DFT results

Q: What does r²SCAN+D3(BJ)-ATM+SOC give for Ir3 Li3 Si2 Sn1 Ti3 in Imm2 (+2.25% biaxial strain in the (100) plane)?
A: The calculated bandgap energy is 1.1 eV.

Q: What does r²SCAN+rVV10 give for Sr2N2Cl in C2/c (-1% biaxial strain in the (001) plane)?
A: The calculated bandgap energy is 0.0 eV.

Q: What does HISS+SOC give for Hg2MgSe2Te in Immm?
A: The calculated bandgap energy is 0.0 eV.

Task: estimate the HSE06 hybrid DFT result for As1 Cd1 Mn2 N1 in Cmcm.
Answer: calculated bandgap energy 0.0 eV